Computed values

rhombohedral LaYAl2O6 [R32] by PBE (remark: doubtful: the cell and its end members may not have kept one structure) => energy of mixing from YAlO3 and LaAlO3 in the R-3c structure 14.74 meV/atom